Computed values

scalar-relativistic r²SCAN gives an isolated Ni⁰–La⁰ atom pair (lowest-energy electronic solution found) a HOMO energy at 1.3 Å of -2.94 eV, a HOMO energy at 1.4 Å of -2.94 eV, a HOMO energy at 1.5 Å of -2.88 eV, a HOMO energy at 1.6 Å of -2.78 eV, a HOMO energy at 1.8 Å of -2.54 eV and a HOMO energy at 2 Å of -2.99 eV.

scalar-relativistic r²SCAN gives an isolated Te⁰–Au⁰ atom pair (lowest-energy electronic solution found) a HOMO energy at 0.9 Å of -1.61 eV, a HOMO energy at 1 Å of -2.60 eV, a HOMO energy at 1.1 Å of -5.30 eV, a HOMO energy at 1.2 Å of -6.07 eV, a HOMO energy at 1.3 Å of -5.65 eV and a HOMO energy at 1.4 Å of -5.38 eV.

scalar-relativistic r²SCAN predicts that an isolated Ar⁰–Sc⁰ atom pair (lowest-energy electronic solution found) has a HOMO energy at 1.8 Å of -2.76 eV, a HOMO energy at 2 Å of -3.02 eV, a HOMO energy at 2.2 Å of -3.21 eV, a HOMO energy at 2.4 Å of -3.12 eV, a HOMO energy at 2.6 Å of -3.26 eV and a HOMO energy at 2.8 Å of -3.36 eV.

scalar-relativistic r²SCAN gives an isolated pair of neutral Ba and Ir atoms (lowest electronic state found) a HOMO energy at 1.5 Å of -2.96 eV, a HOMO energy at 1.6 Å of -3.06 eV, a HOMO energy at 1.8 Å of -3.32 eV, a HOMO energy at 2 Å of -3.65 eV and a HOMO energy at 2.2 Å of -3.30 eV.

scalar-relativistic r²SCAN gives an isolated Ga⁰–Sb⁰ atom pair (lowest-energy electronic solution found) a HOMO energy at 1.3 Å of -6.76 eV, a HOMO energy at 1.4 Å of -6.52 eV, a HOMO energy at 1.5 Å of -6.30 eV, a HOMO energy at 1.6 Å of -6.11 eV, a HOMO energy at 1.8 Å of -5.75 eV and a HOMO energy at 2 Å of -5.45 eV.

scalar-relativistic r²SCAN gives an isolated K⁰–Nb⁰ atom pair (lowest-energy electronic solution found) a HOMO energy at 0.6 Å of -4.66 eV, a HOMO energy at 0.7 Å of -4.60 eV, a HOMO energy at 0.8 Å of -4.48 eV, a HOMO energy at 0.9 Å of -4.92 eV, a HOMO energy at 1 Å of -4.24 eV and a HOMO energy at 1.1 Å of -3.93 eV.

scalar-relativistic r²SCAN predicts that an isolated Rh⁰–Ag⁰ atom pair (lowest-energy electronic solution found) has a HOMO energy at 2.4 Å of -5.05 eV.

scalar-relativistic r²SCAN gives an isolated pair of neutral Y and Sb atoms (lowest electronic state found) a HOMO energy at 1.3 Å of -3.72 eV, a HOMO energy at 1.4 Å of -3.73 eV, a HOMO energy at 1.5 Å of -3.61 eV, a HOMO energy at 1.6 Å of -3.27 eV, a HOMO energy at 1.8 Å of -3.94 eV and a HOMO energy at 2 Å of -3.93 eV.

scalar-relativistic r²SCAN gives an isolated In⁰–Ir⁰ atom pair (lowest-energy electronic solution found) a HOMO energy at 1.5 Å of -4.80 eV, a HOMO energy at 1.6 Å of -4.63 eV, a HOMO energy at 1.8 Å of -4.90 eV, a HOMO energy at 2 Å of -4.69 eV, a HOMO energy at 2.2 Å of -4.52 eV and a HOMO energy at 2.4 Å of -4.80 eV.

scalar-relativistic r²SCAN predicts that an isolated pair of neutral Mo and Ba atoms (lowest electronic state found) has a HOMO energy at 0.35 Å of -2.57 eV, a HOMO energy at 0.4 Å of -3.28 eV, a HOMO energy at 0.45 Å of -3.40 eV, a HOMO energy at 0.5 Å of -4.78 eV, a HOMO energy at 0.6 Å of -3.86 eV and a HOMO energy at 0.7 Å of -3.52 eV.

scalar-relativistic r²SCAN predicts that an isolated O⁰–Pt⁰ atom pair (lowest-energy electronic solution found) has a HOMO energy at 0.2 Å of -6.38 eV, a HOMO energy at 0.25 Å of -6.34 eV, a HOMO energy at 0.3 Å of -5.80 eV, a HOMO energy at 0.35 Å of -5.34 eV, a HOMO energy at 0.4 Å of -5.16 eV and a HOMO energy at 0.45 Å of -4.91 eV.

scalar-relativistic r²SCAN gives an isolated C⁰–Lu⁰ atom pair (lowest-energy electronic solution found) a HOMO energy at 0.2 Å of -4.83 eV, a HOMO energy at 0.25 Å of -4.41 eV, a HOMO energy at 0.3 Å of -5.39 eV, a HOMO energy at 0.35 Å of -4.90 eV, a HOMO energy at 0.4 Å of -3.98 eV and a HOMO energy at 0.45 Å of -3.22 eV.